Computed values

Formula & Space group & Theory & Density [g/cm³] & Atomization energy per atom [eV per atom] \\
\hline
monoclinic Cr₂W₂O₉ (chromium tungsten oxide) & P2₁/c & r2SCAN & 6.92 & 5.94 \\